DFT results

We ran harmonic transition-state theory on RPBE//rev-vdW-DF2 on the reaction Me-amd* → CH3NC(CH3)NCH2* + H* on Co/Si-terminated CoSi(100) (Me-amd: N,N'-dimethylacetamidinate) and found that its log10 of the forward rate constant in s⁻¹ (200 °C) is 4.8, its log10 of the forward rate constant in s⁻¹ (300 °C) is 6.1, its log10 of the forward rate constant in s⁻¹ (400 °C) is 7.1 and its log10 of the backward rate constant in s⁻¹ (300 °C, per site at unit coverages) is 9.6. When bond scission in adsorbed SiH₂ yielding SiH* + H* on the Si/Ti-terminated (131) plane of the C54 polymorph of TiSi₂ (Miller indices for a < b < c) is calculated with harmonic transition-state theory on RPBE//rev-vdW-DF2, the log10 of the forward rate constant in s⁻¹ (200 °C) is 10.4, the log10 of the forward rate constant in s⁻¹ (300 °C) is 10.9, the log10 of the forward rate constant in s⁻¹ (400 °C) is 11.3 and the log10 of the backward rate constant in s⁻¹ (300 °C, per site at unit coverages) is 11.2. When CH₃N(CH₂)CHCHN(CH₂)CH₃* dissociation to CH₃N(CH₂)CHCN(CH₂)CH₃* + H* on Ni-terminated δ-Ni₂Si(100) (cell axes ordered b < a < c) is calculated with harmonic transition-state theory on RPBE//rev-vdW-DF2, the log10 of the forward rate constant in s⁻¹ (200 °C) is 0.0, the log10 of the forward rate constant in s⁻¹ (300 °C) is 2.4, the log10 of the forward rate constant in s⁻¹ (400 °C) is 4.1 and the log10 of the backward rate constant in s⁻¹ (300 °C, per site at unit coverages) is 8.8. When loss of one H atom from adsorbed CH₃NCH₂ to the surface, forming CH₂NCH₂* and H*, on Si-terminated WSi₂(112) in the tetragonal phase is calculated with harmonic transition-state theory on rev-vdW-DF2 (remark: this method missed its lab check on barriers; the surface itself rearranges), the log10 of the forward rate constant in s⁻¹ (200 °C) is 6.8, the log10 of the forward rate constant in s⁻¹ (300 °C) is 7.8 and the log10 of the forward rate constant in s⁻¹ (400 °C) is 8.5.